DFT results

[r2SCAN+SOC] zinc hafnium nitride (ZnHfN₂) (I4₁/amd, no. 141), electron transport: Seebeck coefficient at 600 K (doping 1e+18 per cm³) = -528 μV/K, Seebeck coefficient at 600 K (doping 1e+19 per cm³) = -332 μV/K, Seebeck coefficient at 600 K (doping 1e+20 per cm³) = -151 μV/K, Seebeck coefficient at 600 K (doping 1e+21 per cm³) = -44 μV/K
[r2SCAN+SOC] R-Nb₂O₅, hole-type charge carriers: Seebeck coefficient at 600 K (doping 1e+18 per cm³) = 776 μV/K, Seebeck coefficient at 600 K (doping 1e+19 per cm³) = 578 μV/K, Seebeck coefficient at 600 K (doping 1e+20 per cm³) = 381 μV/K, Seebeck coefficient at 600 K (doping 1e+21 per cm³) = 197 μV/K
[HSE06+SOC] NbVO5 (P4/nmm), holes: Seebeck coefficient at 600 K (doping 1e+18 per cm³) = 805 μV/K, Seebeck coefficient at 600 K (doping 1e+19 per cm³) = 607 μV/K, Seebeck coefficient at 600 K (doping 1e+20 per cm³) = 409 μV/K, Seebeck coefficient at 600 K (doping 1e+21 per cm³) = 215 μV/K
[r2SCAN+SOC] SnGe₄O₉ (C2, no. 5), electron transport: Seebeck coefficient at 600 K (doping 1e+18 per cm³) = -727 μV/K, Seebeck coefficient at 600 K (doping 1e+19 per cm³) = -529 μV/K, Seebeck coefficient at 600 K (doping 1e+20 per cm³) = -334 μV/K, Seebeck coefficient at 600 K (doping 1e+21 per cm³) = -155 μV/K
[HSE06+SOC] WMo2Se4S2 (P3m1), holes: Seebeck coefficient at 600 K (doping 1e+18 per cm³) = 617 μV/K, Seebeck coefficient at 600 K (doping 1e+19 per cm³) = 420 μV/K, Seebeck coefficient at 600 K (doping 1e+20 per cm³) = 232 μV/K, Seebeck coefficient at 600 K (doping 1e+21 per cm³) = 82 μV/K
[r2SCAN+SOC] calcium bismuth oxide (Ca₄Bi₂O₉) (P3̄c1, no. 165), electron transport: Seebeck coefficient at 600 K (doping 1e+18 per cm³) = -502 μV/K, Seebeck coefficient at 600 K (doping 1e+19 per cm³) = -307 μV/K, Seebeck coefficient at 600 K (doping 1e+20 per cm³) = -131 μV/K, Seebeck coefficient at 600 K (doping 1e+21 per cm³) = -22 μV/K
[HSE06+SOC] indium gallium nitride (InGa₂N₃) (Cmc2₁, no. 36), hole-type charge carriers: Seebeck coefficient at 600 K (doping 1e+18 per cm³) = 704 μV/K, Seebeck coefficient at 600 K (doping 1e+19 per cm³) = 506 μV/K, Seebeck coefficient at 600 K (doping 1e+20 per cm³) = 311 μV/K, Seebeck coefficient at 600 K (doping 1e+21 per cm³) = 135 μV/K
[HSE06+SOC] K₂B₆H₆ (Fm3̄m, no. 225), hole-type charge carriers (remark: The holes are so heavy that they may hop rather than move in bands, which the calculation assumes): Seebeck coefficient at 600 K (doping 1e+18 per cm³) = 860 μV/K, Seebeck coefficient at 600 K (doping 1e+19 per cm³) = 662 μV/K, Seebeck coefficient at 600 K (doping 1e+20 per cm³) = 463 μV/K, Seebeck coefficient at 600 K (doping 1e+21 per cm³) = 264 μV/K
[r2SCAN+SOC] Al2(SO4)(OH)3Cl·6H2O (C2/c), holes (remark: The holes are so heavy that they may hop rather than move in bands, which the calculation assumes): Seebeck coefficient at 600 K (doping 1e+18 per cm³) = 815 μV/K, Seebeck coefficient at 600 K (doping 1e+19 per cm³) = 616 μV/K, Seebeck coefficient at 600 K (doping 1e+20 per cm³) = 418 μV/K, Seebeck coefficient at 600 K (doping 1e+21 per cm³) = 219 μV/K
[r2SCAN+SOC] PON (Cc, no. 9), hole-type charge carriers: Seebeck coefficient at 600 K (doping 1e+18 per cm³) = 695 μV/K, Seebeck coefficient at 600 K (doping 1e+19 per cm³) = 498 μV/K, Seebeck coefficient at 600 K (doping 1e+20 per cm³) = 305 μV/K, Seebeck coefficient at 600 K (doping 1e+21 per cm³) = 147 μV/K
[r2SCAN+SOC] Zn₄Se₃S (R3m, no. 160), electron transport: Seebeck coefficient at 600 K (doping 1e+18 per cm³) = -341 μV/K, Seebeck coefficient at 600 K (doping 1e+19 per cm³) = -160 μV/K, Seebeck coefficient at 600 K (doping 1e+20 per cm³) = -49 μV/K
[HSE06+SOC] GeSe (R3̄m, no. 166), electron transport: Seebeck coefficient at 600 K (doping 1e+18 per cm³) = -123 μV/K, Seebeck coefficient at 600 K (doping 1e+19 per cm³) = -210 μV/K, Seebeck coefficient at 600 K (doping 1e+20 per cm³) = -216 μV/K, Seebeck coefficient at 600 K (doping 1e+21 per cm³) = -75 μV/K
[HSE06+SOC] Ba₂SnSbAs (P2₁/m, no. 11), hole-type charge carriers: Seebeck coefficient at 600 K (doping 1e+18 per cm³) = -103 μV/K, Seebeck coefficient at 600 K (doping 1e+19 per cm³) = 276 μV/K, Seebeck coefficient at 600 K (doping 1e+20 per cm³) = 168 μV/K, Seebeck coefficient at 600 K (doping 1e+21 per cm³) = 32 μV/K
[HSE06+SOC] ZnGe(PO4)2 (C2/m), electrons: Seebeck coefficient at 600 K (doping 1e+18 per cm³) = -478 μV/K, Seebeck coefficient at 600 K (doping 1e+19 per cm³) = -284 μV/K, Seebeck coefficient at 600 K (doping 1e+20 per cm³) = -114 μV/K
[HSE06+SOC] chalcopyrite ZnSnAs₂ (I4̄2d, no. 122), electron transport: Seebeck coefficient at 600 K (doping 1e+18 per cm³) = -216 μV/K, Seebeck coefficient at 600 K (doping 1e+19 per cm³) = -86 μV/K
[r2SCAN+SOC] CaNbO₂N (Pmc2₁, no. 26), hole-type charge carriers: Seebeck coefficient at 600 K (doping 1e+18 per cm³) = 706 μV/K, Seebeck coefficient at 600 K (doping 1e+19 per cm³) = 508 μV/K, Seebeck coefficient at 600 K (doping 1e+20 per cm³) = 311 μV/K, Seebeck coefficient at 600 K (doping 1e+21 per cm³) = 129 μV/K
[r2SCAN+SOC] BiMgO₂F (P4mm, no. 99), hole-type charge carriers: Seebeck coefficient at 600 K (doping 1e+18 per cm³) = 830 μV/K, Seebeck coefficient at 600 K (doping 1e+19 per cm³) = 631 μV/K, Seebeck coefficient at 600 K (doping 1e+20 per cm³) = 434 μV/K, Seebeck coefficient at 600 K (doping 1e+21 per cm³) = 242 μV/K
[HSE06+SOC] AgZnAsO₄ (I4̄, no. 82), hole-type charge carriers: Seebeck coefficient at 600 K (doping 1e+18 per cm³) = 799 μV/K, Seebeck coefficient at 600 K (doping 1e+19 per cm³) = 600 μV/K, Seebeck coefficient at 600 K (doping 1e+20 per cm³) = 402 μV/K, Seebeck coefficient at 600 K (doping 1e+21 per cm³) = 205 μV/K
[HSE06+SOC] Zn4OS3 (P-43m), holes: Seebeck coefficient at 600 K (doping 1e+18 per cm³) = 720 μV/K, Seebeck coefficient at 600 K (doping 1e+19 per cm³) = 522 μV/K, Seebeck coefficient at 600 K (doping 1e+20 per cm³) = 328 μV/K, Seebeck coefficient at 600 K (doping 1e+21 per cm³) = 157 μV/K
[r2SCAN+SOC] Rb2PtF6 (P-3m1), holes (remark: The holes are so heavy that they may hop rather than move in bands, which the calculation assumes): Seebeck coefficient at 600 K (doping 1e+18 per cm³) = 834 μV/K, Seebeck coefficient at 600 K (doping 1e+19 per cm³) = 636 μV/K, Seebeck coefficient at 600 K (doping 1e+20 per cm³) = 437 μV/K, Seebeck coefficient at 600 K (doping 1e+21 per cm³) = 233 μV/K
[HSE06+SOC] TaNb3V4O20 (Pm), electrons: Seebeck coefficient at 600 K (doping 1e+18 per cm³) = -605 μV/K, Seebeck coefficient at 600 K (doping 1e+19 per cm³) = -408 μV/K, Seebeck coefficient at 600 K (doping 1e+20 per cm³) = -221 μV/K, Seebeck coefficient at 600 K (doping 1e+21 per cm³) = -75 μV/K
[r2SCAN+SOC] Cd4Te3Se (Pmm2), holes (remark: The undoped crystal's own electrons and holes change the coefficient by 10 μV/K or more up to 10¹⁸ per cm³ at 900 K, and the second set's often at heavier doping and lower temperature too. Those values hang on the gap, and on giving electrons and holes the same relaxation time. r2SCAN usually makes a gap too narrow. HSE06 gives these bands a gap of 1.16 eV): Seebeck coefficient at 600 K (doping 1e+18 per cm³) = 567 μV/K, Seebeck coefficient at 600 K (doping 1e+19 per cm³) = 372 μV/K, Seebeck coefficient at 600 K (doping 1e+20 per cm³) = 193 μV/K, Seebeck coefficient at 600 K (doping 1e+21 per cm³) = 59 μV/K
[r2SCAN+SOC] orthorhombic epsilon-Ga₂O₃, electron transport: Seebeck coefficient at 600 K (doping 1e+18 per cm³) = -410 μV/K, Seebeck coefficient at 600 K (doping 1e+19 per cm³) = -220 μV/K, Seebeck coefficient at 600 K (doping 1e+20 per cm³) = -73 μV/K
[HSE06+SOC] WO2Cl2 (Pmc21), holes: Seebeck coefficient at 600 K (doping 1e+18 per cm³) = 812 μV/K, Seebeck coefficient at 600 K (doping 1e+19 per cm³) = 614 μV/K, Seebeck coefficient at 600 K (doping 1e+20 per cm³) = 416 μV/K, Seebeck coefficient at 600 K (doping 1e+21 per cm³) = 225 μV/K
[HSE06+SOC] Ga5P3Se3 (Pmm2), holes: Seebeck coefficient at 600 K (doping 1e+18 per cm³) = 586 μV/K, Seebeck coefficient at 600 K (doping 1e+19 per cm³) = 388 μV/K, Seebeck coefficient at 600 K (doping 1e+20 per cm³) = 192 μV/K, Seebeck coefficient at 600 K (doping 1e+21 per cm³) = 44 μV/K
[r2SCAN+SOC] LaY7O12 (I212121), electrons: Seebeck coefficient at 600 K (doping 1e+18 per cm³) = -517 μV/K, Seebeck coefficient at 600 K (doping 1e+19 per cm³) = -321 μV/K, Seebeck coefficient at 600 K (doping 1e+20 per cm³) = -143 μV/K, Seebeck coefficient at 600 K (doping 1e+21 per cm³) = -16 μV/K
[HSE06+SOC] post-aragonite SrCO₃ (Pmmn, no. 59), hole-type charge carriers: Seebeck coefficient at 600 K (doping 1e+18 per cm³) = 721 μV/K, Seebeck coefficient at 600 K (doping 1e+19 per cm³) = 523 μV/K, Seebeck coefficient at 600 K (doping 1e+20 per cm³) = 327 μV/K, Seebeck coefficient at 600 K (doping 1e+21 per cm³) = 150 μV/K
[r2SCAN+SOC] L12 ScAl₃, hole-type charge carriers (remark: The undoped crystal's own electrons and holes change the coefficient by 10 μV/K or more up to 10²¹ per cm³ at 300 K, up to 10²¹ at 600 K and up to 10²¹ at 900 K, and the second set's often at heavier doping and lower temperature too. Those values hang on the overlap, and on giving electrons and holes the same relaxation time. r2SCAN can close a real gap. HSE06 gives these bands no gap): Seebeck coefficient at 600 K (doping 1e+18 per cm³) = 2 μV/K, Seebeck coefficient at 600 K (doping 1e+19 per cm³) = 2 μV/K, Seebeck coefficient at 600 K (doping 1e+20 per cm³) = 2 μV/K, Seebeck coefficient at 600 K (doping 1e+21 per cm³) = 1 μV/K
[HSE06+SOC] HgGa₄As₄S (R3m, no. 160), hole-type charge carriers: Seebeck coefficient at 600 K (doping 1e+18 per cm³) = 494 μV/K, Seebeck coefficient at 600 K (doping 1e+19 per cm³) = 304 μV/K, Seebeck coefficient at 600 K (doping 1e+20 per cm³) = 153 μV/K, Seebeck coefficient at 600 K (doping 1e+21 per cm³) = 71 μV/K
[r2SCAN+SOC] ZnSb₂F₈ (C2/m, no. 12), electron transport: Seebeck coefficient at 600 K (doping 1e+18 per cm³) = -712 μV/K, Seebeck coefficient at 600 K (doping 1e+19 per cm³) = -514 μV/K, Seebeck coefficient at 600 K (doping 1e+20 per cm³) = -319 μV/K, Seebeck coefficient at 600 K (doping 1e+21 per cm³) = -144 μV/K
[r2SCAN+SOC] BaGaNbO5 (C2/c), holes: Seebeck coefficient at 600 K (doping 1e+18 per cm³) = 784 μV/K, Seebeck coefficient at 600 K (doping 1e+19 per cm³) = 586 μV/K, Seebeck coefficient at 600 K (doping 1e+20 per cm³) = 388 μV/K, Seebeck coefficient at 600 K (doping 1e+21 per cm³) = 194 μV/K
[r2SCAN+SOC] Ba-Ca-Bi compound Ba₂CaBi₂ (Cmc2₁, no. 36), electron transport (remark: The undoped crystal's own electrons and holes change the coefficient by 10 μV/K or more up to 10¹⁸ per cm³ at 900 K, and the second set's often at heavier doping and lower temperature too. Those values hang on the gap, and on giving electrons and holes the same relaxation time. r2SCAN usually makes a gap too narrow. HSE06 gives these bands a gap of 0.95 eV): Seebeck coefficient at 600 K (doping 1e+18 per cm³) = -484 μV/K, Seebeck coefficient at 600 K (doping 1e+19 per cm³) = -290 μV/K, Seebeck coefficient at 600 K (doping 1e+20 per cm³) = -128 μV/K, Seebeck coefficient at 600 K (doping 1e+21 per cm³) = -65 μV/K